crystal, space group, method, YW4Cu3O12–YMo4Cu3O12 mixing energy (Im-3 endmembers as reference) [meV per atom]
YMoW3Cu3O12, R-3, HSE06, -96.61